formula  symmetry  case  functional  remark  result
intermetallic Rh4TiAl5  P4/mmm, No. 123  -  DFT (LDA)  doubtful: it includes the strain energy of another functional's geometry  formation energy -0.96 eV per atom
chromium indium boride (Cr2InB2)  Cmmm, No. 65  uniaxial [010] strain of +4.5%, laterally clamped  DFT-r2SCAN  -  mean distance to the nearest neighbour 2.122 Å; shortest distance from In to its first shell of neighbours 2.771 Å; longest distance from In to its first shell of neighbours 2.975 Å